DFT results

AgK4RbO2Te (P4/mmm) by GGA-PBEsol => θD from elastic constants 201.3 K
Ga4MgSr (P-6m2) by r²SCAN => density of states within about 0.2 eV of the Fermi energy 0.241 states/eV per atom, unscreened plasma energy averaged over polarisation directions 3.861 eV, in-plane Drude plasma frequency 3.961 eV, intraband plasma energy for polarisation parallel to the c axis 3.653 eV, product of resistivity and electron mean free path, averaged over directions 23.54 10⁻¹⁶ Ω m², resistivity–mean free path product in the basal plane 21.77 10⁻¹⁶ Ω m²